{"compound": "Co2B", "space_group": "I4/mcm", "system": "Ni substituting for Co, 1 in 16", "method": "DFT-PBEsol", "unit-cell parameter a [Å]": 4.908, "c [Å]": 4.178, "mean distance between the dopant and its 15 nearest neighbours [Å]": 2.436, "lattice volume change on a per-atom basis [%]": 0.051}
{"compound": "rhombohedral BeHgS2", "space_group": "R3m", "system": "Hg-site Ga (Ga(Hg)), 1 in 13", "method": "DFT (r2SCAN)", "unit-cell parameter a [Å]": 3.734, "c [Å]": 19.36, "mean distance between the dopant and its 4 nearest neighbours [Å]": 2.294, "lattice volume change on a per-atom basis [%]": -0.822}
{"compound": "tetragonal rutile SnO2", "system": "Sn-site Zn (Zn(Sn)), 1 in 8", "method": "DFT (r2SCAN)", "unit-cell parameter a [Å]": 4.758, "c [Å]": 3.192, "mean distance between the dopant and its 6 nearest neighbours [Å]": 2.047, "lattice volume change on a per-atom basis [%]": -0.818}
{"compound": "rhombohedral ordered GeSe0.5Te0.5", "space_group": "R3m", "system": "Te-site As (As(Te)), 1 in 7", "method": "DFT (r2SCAN)", "unit-cell parameter a [Å]": 3.996, "c [Å]": 21.94, "mean distance between the dopant and its 6 nearest neighbours [Å]": 2.840, "lattice volume change on a per-atom basis [%]": -1.613}
{"compound": "triclinic K3H2GeNO3", "space_group": "P-1", "system": "Ge-site Bi (Bi(Ge)), 1 in 4", "method": "hybrid DFT (HSE06)", "unit-cell parameter a [Å]": 6.477, "lattice parameter b [Å]": 6.780, "c [Å]": 7.364, "mean distance between the dopant and its 4 nearest neighbours [Å]": 2.146, "lattice volume change on a per-atom basis [%]": 3.748}
{"compound": "tetragonal InTe", "system": "In-site vanadium (4-fold site), 1 in 16", "method": "DFT (r2SCAN)", "unit-cell parameter a [Å]": 8.570, "c [Å]": 7.168, "mean distance between the dopant and its 4 nearest neighbours [Å]": 2.679, "lattice volume change on a per-atom basis [%]": -0.949}
{"compound": "tetragonal Zr11TiPdIn3", "space_group": "P4mm", "method": "DFT (r2SCAN)", "unit-cell parameter a [Å]": 4.411, "c [Å]": 17.66}
{"compound": "tetragonal Ti2MnIr2NiAl2", "space_group": "P-4m2", "system": "Ni-site Pt (Pt(Ni)), 1 in 4", "method": "DFT (r2SCAN)", "unit-cell parameter a [Å]": 4.220, "c [Å]": 6.067, "mean distance between the dopant and its 8 nearest neighbours [Å]": 2.657, "lattice volume change on a per-atom basis [%]": 1.033}
{"compound": "NaYSSe", "space_group": "R3m", "system": "I substituting for Se, 1 in 7", "method": "DFT (r2SCAN)", "unit-cell parameter a [Å]": 4.056, "c [Å]": 20.50, "mean distance between the dopant and its 6 nearest neighbours [Å]": 3.130, "lattice volume change on a per-atom basis [%]": 1.014}
{"compound": "cubic Mg2NiAg", "space_group": "Fm-3m", "system": "Ag-site Au (Au(Ag)), 1 in 8", "method": "DFT (r2SCAN)", "unit-cell parameter a [Å]": 6.327, "mean distance between the dopant and its 8 nearest neighbours [Å]": 2.726, "lattice volume change on a per-atom basis [%]": -0.230}
{"compound": "NiAgAl2", "space_group": "P4/mmm", "system": "Pt substituting for Ni, 1 in 8", "method": "DFT (r2SCAN)", "unit-cell parameter a [Å]": 2.907, "c [Å]": 6.677, "mean distance between the dopant and its 8 nearest neighbours [Å]": 2.562, "lattice volume change on a per-atom basis [%]": 1.387}
{"compound": "Au9AgIn2", "space_group": "P4/mmm", "system": "Pd substituting for Au (site 2 of 4), 1 in 18", "method": "DFT (r2SCAN)", "unit-cell parameter a [Å]": 4.143, "c [Å]": 12.52, "mean distance between the dopant and its 12 nearest neighbours [Å]": 2.926, "lattice volume change on a per-atom basis [%]": -0.870}